- bare W(110) slab, reaction MoCl5 → MoCl5* (between the inhibitors) at a full inhibitor layer of butylamine (bound by BuNH2 → C4H10N* + ½ H2; 6.1 per nm²), less one molecule per cell,, at a gas pressure of 10 Pa, in a 1.48 nm² simulation cell: transition-state theory on optB88-vdW//r2SCAN+rVV10 (remark: not checked against measurements; from a constrained structure, not a true saddle; the adsorbed precursor is ionized, so this holds only at about one per cell; the top may be a constrained point on the way into the layer; with estimated vibrations) log10 k_fwd (k_fwd in s⁻¹, adsorbed reactant) at 400 °C 5.4
- monoclinic hafnium(IV) oxide, Re_Hf defect, total magnetization (μB): 0 for q = -3, 1 for q = -4, metastable minimum for q = -3: r²SCAN (remark: one charge is never the lowest (negative U); a lower electronic state was found) configuration coordinate displacement ΔQ for the -3/-4 transition 2.51 amu^½ Å, ΔR_max between charge states -3 and -4 0.17 angstrom
- gaseous InMe2Et, name: ethyldimethylindium: binary-encounter-Bethe (BEB) theory on Hartree-Fock orbitals with an ωB97M-V threshold (remark: not checked against measurements) peak electron-impact TICS 16.0 Å², energy of the electron-impact ionisation cross-section maximum 74 eV
- single Bi atom on freestanding pristine monolayer 1H-MoSe2, adsorbed state, 81-atom supercell of the sheet: HSE06+rVV10 on r2SCAN+rVV10 geometries E_HOMO − E_vac (atom side) -5.34 eV, lowest unoccupied level relative to vacuum on the atom side -3.82 eV
- gaseous ScF2, name: scandium difluoride: ωB97X-D3(BJ) stockholder (Hirshfeld) charge on Sc 0.67 e, net charge on each F atom from Hirshfeld population analysis -0.34 e, net Hirshfeld spin population at the Sc site 0.98, Hirshfeld atomic spin population of each F 0.01
- CoAl (cobalt monoaluminide) [No. 221], free-standing wire, 0.93 nm across and running along [110],, 24 atoms/cell, cell formula Al12Co12, 300 K, I ∥ wire axis: r2SCAN on rescaled PBEsol geometries (remark: not checked against measurements) ballistic conductance 4.75 G₀, conductance per unit cross-section in the ballistic limit 0.545 ×10¹⁵ S/m², bulk-normalized ballistic conductance per area 1.44, conductivity relative to bulk at the same constant relaxation time 1.18, relative contribution of the majority spin channel to the total ballistic conductance 54 %
- isolated neutral Li–Ca diatomic system, spin treatment: unrestricted, state: lowest found: scalar-relativistic CCSD(T) (remark: unlike r2SCAN's) twice the total spin projection (2S_z) at 0.7 Å 1, twice the total spin projection (2S_z) at 1.1 Å 1, twice the total spin projection (2S_z) at 1.2 Å 1, twice the total spin projection (2S_z) at 1.3 Å 1, twice the total spin projection (2S_z) at 1.4 Å 1, twice the total spin projection (2S_z) at 1.5 Å 1
- Hf0.5Zr0.5O2 (Pca2₁) doped with Ti at 6.25% of the cation sublattice, one Hf15Zr15Ti2O64 quasi-random supercell as a single-domain (111) film, equibiaxial strain of -3%, Voigt axes set with 1 on the long axis and 3 on the polarization vector counted from the fluorite structure: r²SCAN (remark: not checked against measurements) piezoelectric stress constant e33 -2.09 C m⁻², piezoelectric stress constant e31 -1.55 C m⁻², piezoelectric stress constant e32 -2.05 C m⁻², piezoelectric stress constant e15 -0.24 C m⁻², piezoelectric stress constant e24 0.84 C m⁻²
- Ti-terminated rock-salt TiN(111) / C11b MoSi2(110) junction, lower crystal first, 7:3 ratio of surface cells, max. strain 0.6%, 19° between close-packed directions of adjacent crystals: r²SCAN (remark: an idealized interface) net Bader charge per unit area of the lower TiN 6.2 e/nm², net charge per unit area of the upper MoSi2 from Bader analysis -6.2 e/nm²
- amorphous In-Ga-Zn oxide (In:Ga:Zn = 3:1:2), In atom (neighbours O at 2.06, 2.12, 2.17, 2.20 and 2.25 Å; nearest metal Zn at 3.04 Å; 2.66 Å from the defect) at interstitial H (charge +1; as a hydroxyl; nearest metals Zn at 2.4 Å, In at 2.7 Å, In at 2.7 Å, In at 2.7 Å and Ga at 3.4 Å): LAK ΔSCF on r2SCAN geometries (remark: not checked against measurements; a learned potential made the glass; without the cell's charged background, about 0.2 eV higher per unit of positive charge) In 3d XPS binding energy shift vs. the mean over In atoms in the defect-free film 0.00 eV
- Ti(OiPr)4 adsorbed on Ru(0001), with a full layer of H in fcc hollows, coverage 0.63 × 10¹⁴ cm⁻², molecular state: r2SCAN+rVV10 distortion energy of the surface on adsorption 0.01 eV, E_def(adsorbate) 0.05 eV, interaction energy (E_int) of the distorted fragments, adsorbate and surface -1.26 eV, E_ads,nl (nonlocal dispersion part of the adsorption energy) -0.97 eV
- amorphous In-Ga-Zn oxide (In:Ga:Zn = 1:3:6), Zn atom (neighbours O at 1.86, 1.91 and 1.92 Å; nearest metal Zn at 2.98 Å; 2.32 Å from the defect) at an O vacancy (charge +1; the missing O was bonded to 1 In, 1 Ga and 2 Zn; nearest metals Ga at 1.9 Å, Zn at 2.0 Å, Zn at 2.3 Å, In at 2.8 Å and Ga at 3.5 Å): HSE06 on r2SCAN geometries (remark: a learned potential made the glass; this form is never the stable one in HSE06) atomic s spin population ρs in the PAW sphere -0.001 electrons, p component of the local spin magnetization in the PAW sphere 0.003 electrons, nd↑ − nd↓ in the atom's PAW sphere 0.007 electrons
- the gas-phase dissociative ionization e⁻ + Co(CO)2(NO)(OH2) → Co(CO)(NO)(OH2) + CO⁺ + 2 e⁻: B2GP-PLYP-D3(BJ)//ωB97X-D3(BJ) (remark: not checked against measurements) 0 K thermochemical limit for the reaction 15.55 eV
- a 5-layer stack of BN in Ab Bc Ab Bc Ab stacking, sites lettered from the bottom, anions in capitals: r2SCAN+rVV10 in-plane lattice parameter a constrained to the monolayer value 2.498 angstrom, Δφ (electrostatic potential in vacuum, above minus below) 0.0 mV, 2D sheet polarization normal to the plane (positive toward the top) 0.000 pC/m
- wurtzite zinc monoxide, O_i defect, charge 0, atom: O with 1 O at 1.47 Å and 2 Zn at 1.94 Å, part of the defect: PBEsol ΔSCF on r2SCAN geometries (remark: such values missed their lab check) ΔEB(O 1s) relative to the perfect crystal 1.20 eV
- wurtzite Al0.75Sc0.25N with Mg on 8.33% of the cation sites and Si on 8.33% of the cation sites, stress-free, one quasi-random Al28Sc12Si4Mg4N48 cell: DFT-LDA stiffened longitudinal acoustic velocity along c 8.95 km/s